Computed values

We ran HSE03 on the (110) face of chalcopyrite In0.5Ga0.5Sb (film thickness 8.9 Å) and found that its electron affinity is 3.74 eV. We ran LDA on the (001) face of BaSnS3 in No. 62 (film thickness 21.8 Å) and found that its electron affinity is 3.80 eV. We ran r²SCAN on the (010) face of LaO2 in No. 38 (film thickness 3.7 Å) and found that its electron affinity is 0.88 eV. We ran r²SCAN on the (001) surface of VNbO4 in I41/a (10.1 Å film) and found that its electron affinity is 4.46 eV. We ran HSE06 on the (010) surface of Cd4S3Se in C2/m (9.6 Å film) (remark: doubtful) and found that its electron affinity is 5.10 eV. When the (10-10) face of NaN3 (sodium azide) in No. 166 (film thickness 7.4 Å) is calculated with r²SCAN, the electron affinity is 2.19 eV. When the (010) face of ordered MgGe0.5Si0.5N2 in No. 31 (film thickness 11.4 Å) is calculated with HISS, the electron affinity is 1.73 eV. We ran r²SCAN+rVV10 on the (11-20) face of Pb3Se2Te in No. 164 (film thickness 6.6 Å) and found that its electron affinity is 4.46 eV. When the (110) surface of BeGeN2 in I-42d (5.9 Å film) is calculated with PBEsol, the electron affinity is 3.99 eV. We ran HSE06 on the (010) face of Cu2SiS2Se in No. 44 (film thickness 11.0 Å) and found that its electron affinity is 3.80 eV. We ran PBEsol on the (100) face of YSc2N3 in No. 59 (film thickness 9.7 Å) and found that its electron affinity is 2.60 eV. We ran N12 on a 2D sheet of ordered Hf0.6Ti0.4S2 and found that its electron affinity is 5.51 eV. We ran rev-vdW-DF2 on a 2D sheet of Sb6S4Te5 in No. 12 (2 layers thick) and found that its electron affinity is 4.89 eV. When the (100) face of GaAs (gallium(III) arsenide) in No. 136 (film thickness 13.8 Å) is calculated with r²SCAN, the electron affinity is 3.98 eV. As measured, GaAs (F-43m) has an electron affinity of 4 eV (single crystal, (100) face, photoemission yield spectroscopy). We ran HSE06 on the (100) surface of SnGe3 in C2 (10.4 Å film, hydrogen-capped) and found that its electron affinity is 3.50 eV. We ran HSE06 on a (010) film of CaPb2Te3 (about 10 Å thick) and found that its electron affinity is 3.21 eV. When a (0001) film of Ge3N4 (about 8 Å thick) is calculated with HSEsol, the electron affinity is 4.88 eV. We ran r²SCAN+rVV10 on the (010) face of Sr2FeTaO6 in No. 14 (film thickness 5.6 Å) (remark: not the ground state) and found that its electron affinity is 2.58 eV. When a sheet of H3OBr is calculated with HISS (remark: doubtful), the electron affinity is 2.06 eV. When the (10-10) face of CdSnCl6 in No. 148 (film thickness 9.0 Å) is calculated with LDA, the electron affinity is 6.29 eV. We ran LDA on a 2D sheet of CdI2-type hafnium(IV) selenide (2 layers thick) and found that its electron affinity is 5.33 eV. When a sheet of Sn2SSe3 in Pmn21 (2 layers) is calculated with r²SCAN+rVV10 (remark: doubtful), the electron affinity is 5.22 eV. We ran optB88-vdW on the (110) surface of Cu2HfSe2Te in C2/m (11.5 Å film) and found that its electron affinity is 4.52 eV. We ran PBEsol on the (100) face of ordered CdSe0.2Te0.8 in No. 119 (film thickness 4.5 Å) and found that its electron affinity is 3.65 eV. When the (010) face of In5N2P3 in No. 8 (film thickness 3.9 Å) is calculated with r²SCAN+D4, the electron affinity is 3.74 eV. When the (010) face of ordered In0.4Ga0.6P0.2As0.8 in No. 44 (film thickness 10.2 Å) is calculated with HSE06, the electron affinity is 4.18 eV. When the (100) surface of VAlO3 in P21/m (4.9 Å film) is calculated with HISS (remark: not the ground state), the electron affinity is 3.54 eV. When the (010) surface of Cs2TlSb in P21/m (7.1 Å film) is calculated with LDA, the electron affinity is 2.21 eV. When the (110) face of zinc blende aluminium arsenide (film thickness 6.0 Å) is calculated with PBE0@PBE, the electron affinity is 4.51 eV. In the lab, AlAs (zincblende, F-43m) shows an electron affinity of 3.5 eV (298 K). We ran WC on the (110) face of GeSi2 in No. 141 (5.5-Å-thick slab passivated with hydrogen) (remark: doubtful: the cells may differ in a second way, such as a distortion that only some of them made, so their differences needn't come from the stated change) and found that its electron affinity is 3.41 eV. When the (110) surface of SrSiAs2 in I-42d (10.1 Å film) is calculated with PBEsol, the electron affinity is 3.19 eV. When the (11-20) surface of CdGaAsS in R3m (16.2 Å film) is calculated with PBEsol+D3(BJ), the electron affinity is 4.28 eV.